First-principles data

1. zinc-blende GaAs (F-43m), Cu on Ga's site next to interstitial H, net spin 1 μB at charge 0 and 0 μB at charge -1: HSE (remark: such values missed their lab check) effective phonon energy ħΩ in charge state 0, along the 0/-1 configuration coordinate 12 meV, E_rel (q = -1, from the q = 0 geometry) 0.09 eV, Huang–Rhys factor on the q = -1 potential energy surface, starting from the q = 0 structure 6.2, effective phonon energy ħΩ in charge state -1, along the 0/-1 configuration coordinate 14 meV, emission linewidth at 0 K for electron capture by the 0 charge state 0.10 eV
2. alpha-quartz SiO₂ (P3₂21, trigonal), zirconium incorporated on the silicon sublattice complexed with gallium incorporated on the silicon sublattice, total magnetization (μB): 2 for q = +1, 1 for q = 0, metastable minimum for q = 0: HSE (remark: it has rearranged away from the named sites; the same atoms are lower as another defect; one vibration describes it poorly; such values missed their lab check) effective phonon energy ħΩ in charge state +1, along the +1/0 configuration coordinate 30 meV, Huang–Rhys factor on the q = 0 potential energy surface, starting from the q = +1 structure 76, effective phonon energy ħΩ in charge state 0, along the +1/0 configuration coordinate 34 meV, emission linewidth at 0 K for electron capture by the +1 charge state 0.50 eV
3. monoclinic HfO₂ (P2₁/c, monoclinic), oxygen-site vacancy complexed with scandium incorporated on the hafnium sublattice, O site with 3 Hf ligands, mean bond length 2.08 Å, net spin moment 1 μB when the charge is +2 and 0 μB when it is +1: HSE (remark: such values missed their lab check) effective phonon energy ħΩ in charge state +2, along the +2/+1 configuration coordinate 28 meV, E_rel (q = +1, from the q = +2 geometry) 1.46 eV, Huang–Rhys factor on the q = +1 potential energy surface, starting from the q = +2 structure 39, effective phonon energy ħΩ in charge state +1, along the +2/+1 configuration coordinate 33 meV, emission linewidth at 0 K for electron capture by the +2 charge state 0.59 eV